Computed values

| formula | space group | case | theory | remark | result |
|---|---|---|---|---|---|
| (010) 180° DW in polar Pca21-phase Hf0.5Zr0.5O2 | - | with the tetragonal pattern reversed and the polar layers in register, which is locally Pbca, cations ordered in planes that alternate along c, at -3% biaxial strain across the polar axis | HSE06 on r2SCAN+rVV10 geometries | not checked against measurements | calculated bandgap energy (of a single domain, on the supercell's k-mesh) 5.62 eV; calculated bandgap energy (with the walls, on the supercell's k-mesh) 5.61 eV; valence-band offset relative to a single domain -0.02 eV; ΔE_c relative to a single domain -0.02 eV |
| S impurity in the coherent twin boundary (Σ3 [1-10](111) symmetric tilt) of FCC Ir | - | on Ir sites, solute coverage 5.21 atoms/nm² | PBEsol + Landauer transport | the same calculation in r2SCAN missed its lab check on pure metals' clean boundaries; may not be converged | impurity-induced excess boundary resistance (resistance × area) 0.495 fΩ m²; areal resistance 0.591 fΩ m²; average probability of electron reflection 53.1 %; G/A (Landauer) 0.8982 ×10¹⁵ S/m² |
| WAlB | Cmcm, No. 63 | - | RPBE | not checked against measurements | spin-summed Fermi surface area 13.5 Å⁻²; average Fermi velocity 5.38 ×10⁵ m/s; Fermi-level DOS per atom 0.201 states/(eV atom) |
| OH-covered a-SiO2 with 4.1 OH nm⁻² | - | reaction O-H* + Si2Cl6 → O-Si(SiCl3)Cl2* + HCl (first ligand exchange; SiCl3 = trichlorosilyl), 1.45 nm² simulation cell | transition-state theory on ωB97M-V//r2SCAN+rVV10 with a CCSD(T) cluster correction | r2SCAN+rVV10 missed its lab check on barriers; one patch of a glass that a learned potential made | log₁₀ of the rate of crossing the barrier from the gas, per free site, in s⁻¹, at p = 1 Torr and T = 100 °C -3.2; log₁₀ of the rate of crossing the barrier from the gas, per free site, in s⁻¹, at p = 1 Torr and T = 200 °C -2.7; log₁₀ of the rate of crossing the barrier from the gas, per free site, in s⁻¹, at p = 1 Torr and T = 300 °C -2.3; log₁₀ of the rate of crossing the barrier from the gas, per free site, in s⁻¹, at p = 1 Torr and T = 400 °C -2.1; common logarithm of the rate constant in s⁻¹ for the adsorbed reactant to cross the barrier at 100 °C -1.1; common logarithm of the rate constant in s⁻¹ for the adsorbed reactant to cross the barrier at 200 °C 1.6 |
| Al | Fm-3m | randomly placed interstitial O atoms, 12.0 per 100 lattice sites | PBEsol | - | typical nearest-neighbor distance d(O–O) 3.07 Å; typical distance d(O–Al) to the closest Al atom 1.88 Å; typical nearest-neighbor distance d(Al–Al) 2.78 Å |
| a regular O atom near the interface of amorphous SiO2 on amorphous InGaZnO4 (model 2) | - | 2.1 Å into the amorphous InGaZnO4 from interface 2, total charge +1, reaction: O-H → H on another O, sought towards the channel's middle | r2SCAN + transition-state theory with a kT/h prefactor | one path at one site in one model; an end point may not be fully relaxed; the reactants have a lower arrangement; not checked against measurements | common logarithm of the forward rate coefficient in s⁻¹, with zero-point correction, at 125 °C 6.9; common logarithm of the forward rate coefficient in s⁻¹, with zero-point correction, at 400 °C 9.6 |
| dissociative electron attachment to gas-phase ReOF2 yielding ReF2⁻ + O | - | - | B2GP-PLYP-D3(BJ)//ωB97X-D3(BJ) | not checked against measurements | thermochemical threshold at 0 K 5.06 eV |
| 4-layer WS2 with AbA CaC AbA BaB stacking | - | stacking listed bottom to top, anions in uppercase | LDA | not checked against measurements | valence band edge E_v relative to the vacuum above the top surface -5.334 eV; conduction band edge with respect to the vacuum level above the slab -4.330 eV |